DFT results

## Rh4AuGa3 (space group P4/mmm)
r²SCAN results
Rh 4d electron count per atom (filled states): 8.4
occupied Rh 4d band center relative to the Fermi level: -2.45 eV
Au 5d electron count per atom (filled states): 9.6
occupied Au 5d band center relative to the Fermi level: -4.53 eV
Ga 4s electron count per atom (filled states): 1.1
occupied Ga 4s band center relative to the Fermi level: -7.47 eV

## SmBS₃ (space group Pna2₁)
r²SCAN results
Sm 5d electron count per atom (filled states): 1.7
B 2p electron count per atom (filled states): 2.3
S 3p electron count per atom (filled states): 4.5
sulfur 3p band centre (filled states only, valence band top at zero): -2.35 eV